Calculated properties

beta-silicon nitride [P63/m, no. 176], vanadium-for-silicon substitution, net spin 0 μB at charge +1 and 1 μB at charge 0 by HSE06 + one-dimensional multiphonon theory (remark: depends on where the coupling is taken; such values missed their lab check badly, and real capture can be far faster) => direct multiphonon capture cross-section at 300 K (hole capture at charge 0) 3.4e-19 cm², direct multiphonon capture cross-section at 150 K (hole capture at charge 0) 4.6e-19 cm², direct multiphonon capture cross-section at 450 K (hole capture at charge 0) 3.1e-19 cm², direct multiphonon capture coefficient at 300 K (hole capture at charge 0) 4e-12 cm³/s, activation energy of the capture cross-section near 300 K (hole capture at charge 0) -0.01 eV
amorphous ZrO2, reaction Zr-O + H2 → Zr-H + H-O of one molecule with one Zr-O bond, at one 2.12 Å bond picked as typical, with the attacked Zr bonded to 7 O, and the leaving O to 3 Zr at angles of 107° and 108° to the bond by transition-state theory on r2SCAN+rVV10 (remark: not checked against measurements; a learned potential made the glass; other bonds change too; the attacked bond doesn't fully break; no tunnelling or back reaction) => log10 of the prefactor in s⁻¹ (including the zero-point term, 25 °C) 13.4, log10 of the prefactor in s⁻¹ (including the zero-point term, 400 °C) 13.0, log10 of the prefactor in s⁻¹ (including the zero-point term, 900 °C) 12.8
the reaction CH3CO* + O* → CH2CO* + OH* on Mo(110) by RPBE//rev-vdW-DF2 => activation barrier from the separately adsorbed reactants 1.52 eV
gas-phase dissociative electron attachment e⁻ + MoMeF3 → MoF3⁻ + CH3 by B2GP-PLYP-D3(BJ)//ωB97X-D3(BJ) (remark: not checked against measurements; a ground state's spin is unsure) => thermochemical threshold energy at 0 K 1.05 eV
zinc-blende AlP [F-43m], interstitial Cu, charge +1, no free-carrier scattering, 1e20 defects/cm³ by HSE06 (partly with r2SCAN force constants) + T-matrix and Boltzmann transport (remark: the same calculation in r2SCAN missed its lab check on dopants that give free carriers; the defect's scattering is probably a little low) => lattice thermal conductivity at 300 K (free paths limited by boundaries to 20 nm) 10.8 W/(m K), lattice thermal conductivity at 300 K (free paths limited by boundaries to 100 nm) 20.8 W/(m K), lattice thermal conductivity at 300 K (free paths limited by boundaries to 1000 nm) 32.3 W/(m K)
gas-phase dissociative ionization e⁻ + SiH2(OtBu) → SiH2 + OtBu⁺ (rearranged) + 2 e⁻ by PBE0-D3(BJ)//ωB97X-D3(BJ) (remark: not checked against measurements) => thermochemical threshold energy at 0 K 9.71 eV
reaction Al(Me-amd)(CH3)* → Al(CH3)* + Me-amd* on Ru(10-11), Me-amd: N,N'-dimethylacetamidinate by rev-vdW-DF2 => Al-N distance in the transition state (breaking bond) 2.50 Å, magnitude of the transition state's imaginary frequency (rigid slab) 42 cm-1, net Bader charge on the adsorbate in the transition state 0.68 e, zero-point correction to the forward barrier -0.02 eV
methylated silica glass (SiCOH) with equal numbers of methyl groups and Si atoms (simulation cell Si22C22O33H66), one CH4 molecule by transition-state theory on rev-vdW-DF2 on r2SCAN+rVV10 geometries (remark: not checked against measurements; the glass is a bond-switching model; uncertain by an order of magnitude or more; a real film may be far more permeable; in some cells what the saddle joins is unconfirmed, or the top is approximate, as no saddle converged, or the gas only turns or shifts at the saddle, or a lower path may be missing, or one of the path's saddles is unconfirmed, so the barrier may be too low) => log10 of the permeability in mol/(m s Pa) (dilute gas, 25 °C, median over 5 cells) -21.4, log10 of the permeability in mol/(m s Pa) (dilute gas, 200 °C, median over 5 cells) -18.7, log10 of the permeability in mol/(m s Pa) (dilute gas, 400 °C, median over 5 cells) -17.3
bcc Mo(110) / Os2Al3-type Os2Al3(110) junction, listed from the bottom up, matched at 13:3 surface cells, strained by up to 1.9%, each crystal's close-packed rows turned from the last one's by 2° by RPBE (remark: the same calculation in r2SCAN missed its lab check; an idealized interface) => work of adhesion (between the lower Mo and the upper Os2Al3) 3.79 J/m²
Si (silicon) [Fd-3m, no. 227], Si-site Se at the (111) ISF, charge 0 by r2SCAN (VASP) => relaxation volume (far from the fault) 4.2 Å³
gaseous VO(NH2)2, name: diamidooxovanadium by ωB97M-V without VV10//ωB97X-D3(BJ) (remark: not checked against measurements) => mean static electronic polarizability 8.56 Å³
amorphous InGaZnO4, Ga atom (bonded to 4 O; 2.84 Å from the defect) at an O vacancy (charge 0; the missing O was bonded to 2 Ga and 1 Zn; nearest metals Ga at 1.1 Å, Zn at 2.1 Å, Ga at 2.8 Å, Ga at 3.0 Å and Ga at 3.2 Å) by HSE06 on r2SCAN geometries (remark: such values missed their lab check; a learned potential made the glass) => quadrupole coupling C_Q of ⁷¹Ga 30.4 MHz
4H-SiC [P63mc], interstitial C, net spin 2 μB at charge 0 and 1 μB at charge -1, in a metastable form at charge -1 by HISS + one-dimensional multiphonon theory with HSE06 coupling (remark: the spin is unsure; such values missed their lab check badly, and real capture can be far faster) => direct multiphonon capture cross-section at 300 K (electron capture at charge 0) 1.8e-15 cm²
the aqueous cleavage of the Si-N bond of Si(NHSiH3)2F-NHSiH3 (a cluster model of silicon nitride) by H2F3⁻, 3 further explicit waters, etchant at 1 mol/L, associative path by r2SCAN-D4/SMD//B3LYP-D4 (remark: this method missed its lab check) => Gibbs energy of the reactant complex relative to the separated reactants (25 °C) 20.4 kJ/mol, Gibbs energy of the first transition state relative to the separated reactants (Si-F forms and H transfer, 25 °C) 33.2 kJ/mol, Gibbs energy of the first intermediate relative to the separated reactants (adduct, 25 °C) -0.5 kJ/mol, Gibbs energy of the second transition state relative to the separated reactants (4 H transfers, 25 °C) 2.5 kJ/mol, Gibbs energy of the second intermediate relative to the separated reactants (adduct, 25 °C) -11.5 kJ/mol, Gibbs energy of the third intermediate relative to the separated reactants (adduct, 25 °C) -16.3 kJ/mol
polar orthorhombic (Pca21) ZrO2 with Ga on 12.5% of the cation sites and F on 6.25% of the anion sites, stress-free, one quasi-random Zr28Ga4O60F4 cell, uniform polarization reversal through the tetragonal structure by DFT-PBEsol (remark: not checked against measurements) => switching barrier 37.8 meV per formula unit, energy of the reversed state relative to the start, with the dopants left in place 36.5 meV per formula unit, spontaneous polarization (half the charge switched along c) 37.8 μC/cm²
the reaction AlClI* → AlCl* + I* on Al-terminated Al3Ta(110) by RPBE//rev-vdW-DF2 => activation barrier from the adsorbed reactant 0.47 eV
a-InGaO (In:Ga = 2:1), metal with a share of the trapped electrons at interstitial H (charge -1; with two electrons trapped on metals) by LAK ΔSCF on r2SCAN geometries (remark: not checked against measurements; a learned potential made the glass; some sites may ionize in a larger cell; some sites aren't minima in HSE06; some sites include a lasting rearrangement of the glass; most sites are probably less stable than at charge +1) => scatter (1σ) of the core-level In 3d binding-energy shift (over 11 sites where that is In) 0.29 eV
bare Cu(111) surface, reaction Hf(OtBu)4 → C16H35HfO4* + H* (by C-H scission; Hf(OtBu)4 = tetrakis(tert-butoxo)hafnium) at a full inhibitor layer of acetic acid (bound by AcOH → C2H3O2* + ½ H2; 6.7 per nm²), less one molecule per cell,, 1.48 nm² cell by rev-vdW-DF2//r2SCAN+rVV10 (remark: not checked against measurements; the inhibitors move aside, over an unknown barrier) => transition-state energy (relative to the separated reactants) 1.53 eV, activation barrier (from the adsorbed state) 2.16 eV, shift of the transition-state energy by the inhibitor (inhibited less uninhibited surface, each at its best site) 1.06 eV, reaction energy (from the separated reactants to the adsorbed products) 1.17 eV
MgO (magnesium oxide) [Fm-3m, no. 225], vacancy–hydrogen defect pair (V_{Mg}–H_{i}), in its lowest form at each charge by HSEsol (remark: not checked against measurements) => transition level above valence band (+1/0) 0.19 eV, pressure coefficient of the transition level's height above the valence band (+1/0) -4 meV/GPa, pressure coefficient of the transition level's depth below the conduction band (+1/0) 68 meV/GPa
the gas-phase dissociative ionization e⁻ + InCl2(NEtMe) → InCl2⁺ + NEtMe + 2 e⁻ by ωB97M-V//ωB97X-D3(BJ) (remark: not checked against measurements) => thermochemical threshold energy at 0 K 10.47 eV
CCHCH2CH(O)CHC_ads on tungsten (110) by r2SCAN+rVV10//rev-vdW-DF2 (remark: the same calculation in rev-vdW-DF2 missed its lab check) => formation energy (against CH4(g), H2O(g) and H2(g)) 3.89 eV
amorphous indium gallium zinc oxide with an atomic ratio of In:Ga:Zn = 1:3:2, O atom (bonded to 1 In and 2 Ga at 1.86 to 2.13 Å), defect-free, quenched sample 7 by r2SCAN with semicore states (remark: such values missed their lab check; a learned potential made the glass) => quadrupole coupling C_Q of ¹⁷O 4.14 MHz
amorphous In-Ga oxide (In:Ga = 3:1), O atom (neighbours Ga at 1.85 Å (which has 4 O), In at 2.12 Å (4 O), In at 2.17 Å (6 O)), defect-free, quenched sample 2 by r2SCAN ΔSCF (remark: not checked against measurements; a learned potential made the glass) => core-level O 1s binding-energy shift (relative to its element's mean in the defect-free film) 0.35 eV
C-type dysprosium oxide, carbon-for-oxygen substitution (C_{O}) by DFT-r2SCAN => Bader charge of the C atom (defect charge +4) 1.08 e, Bader charge of the C atom (defect charge +3) 0.41 e, Bader charge of the C atom (defect charge +2) -0.15 e, Bader charge of the C atom (defect charge 0) -1.28 e, Bader charge of the C atom (defect charge -1) -1.70 e, Bader charge of the C atom (defect charge -2) -2.07 e